DFT results

crystal & system & method & shortest adsorbate-to-substrate Si–Ni bond distance [Å] & shortest adsorbate-to-substrate H–Ni bond distance [Å] & maximum Si-H bond length within the adsorbate [Å] \\
\hline
SiH3 adsorbed on Ni-terminated δ-Ni2Si(100) (axes b < a < c) precovered with 5.7 Cl per nm² & 1.05 nm² cell & rev-vdW-DF2 & 2.30 & 1.62 & 1.67 \\